First-principles data

RPBE on PBEsol geometries predicts that interstitial O at the 1/2⟨110⟩ 60° dislocation in Rh (Fm-3m) (Burgers vector 1/2⟨110⟩, line along ⟨110⟩, glide plane (111), one defect per 8.0 Å of line) (remark: the same calculation in r2SCAN missed its lab check in other metals) has a binding energy to the dislocation (positive if they attract) of 1.23 eV.